Calculated properties

Task: estimate the transition-state theory on r2SCAN+rVV10 (no better than guessing on published processes) result for the initial uptake of MoF6 with no inhibitor on bare Mo(110) versus hydroxylated hexagonal La2O3(0001), with 10.0 OH per nm² (precursor at 10 Pa) (remark: this method missed its lab check on sticking probabilities; first steps on ideal surfaces, not a film's selectivity; the slab has a lower form; this approach missed its lab check on selectivity; uptake on La2O3 may be too high; uptake on Mo(110) may be too high).
Answer: log10[uptake rate on Mo(110) / uptake rate on La2O3] at 250 °C 0.0, log10[uptake rate on Mo(110) / uptake rate on La2O3] at 400 °C 0.0 and log10[uptake rate on Mo(110) / uptake rate on La2O3] at 550 °C 0.0